DFT results

| compound | theory | remark | change of vacuum level on adding the sheet [eV] |
|---|---|---|---|
| monolayer MoS2 on Pd(110) | r2SCAN+rVV10 | - | 0.222 |
| Al(110)/1L Sb2Te3 contact | r2SCAN+rVV10 | - | 0.264 |
| Ir(110)/1L GeS contact | r2SCAN+rVV10 | the sheet didn't stay whole | -1.017 |
| Ag(110)/1L Bi2Te3 contact | r2SCAN+rVV10 | - | 0.021 |
| Pb(111)/1L α-In2Se3 (octahedral In down) contact | r2SCAN+rVV10 | - | 0.016 |
| TaC(100)/1L Sb2Te3 contact | r2SCAN+rVV10 | - | 0.619 |